aqueous cleavage of the Ti-N bond of Ti(OOH)(OH)2-NHTi(OH)3 (a cluster model of titanium nitride in peroxide) by water, 3 extra explicit H2O, pure water, hydrolysis reaction | ωB97M-V/SMD//B3LYP-D4 (remark: this method missed its lab check; includes the metal's uptake of water; the metal may hold too few waters; forms with a further bridge, which can be much lower, were left out) | electronic energy of the transition state relative to the separated reactants (Ti-N breaks and H transfer) -52.2 kJ/mol | ΔE_el(separated reactants → product complex) -163.3 kJ mol⁻¹
aqueous cleavage of the Hf-O bond of Hf(OH)3-OZr(OH)3 (a cluster model of doped or mixed HfO2) by water, 3 extra explicit H2O, pure water, hydrolysis reaction | ωB97M-V/SMD//B3LYP-D4 (remark: this method missed its lab check; includes the metal's uptake of water; the metal may hold too few waters; forms with a further bridge, which can be much lower, were left out) | relative electronic energy of the Hf–O cleavage transition state (separated reactants as zero) -97.7 kJ mol⁻¹ | ΔE_el(separated reactants → product complex) -113.1 kJ mol⁻¹